Computed values

substrate-free ZrO<sub>2</sub> film with a thickness of 6 cation layers, cut parallel to the (111) plane of the polar Pca21 crystal, polar axis c, 1 OH⁻ on the positive face and 1 H⁺ on the negative face, with 2 Al for Zr and 1 O vacancy per 46 Å² cell, dopants in the outermost cation layer at the negative face | LDA on r2SCAN+rVV10 geometries (remark: the same calculation in r2SCAN+rVV10 missed its lab check; includes a lasting rearrangement of the host) | segregation energy from the film's middle (negative if favorable) -0.548 eV per Al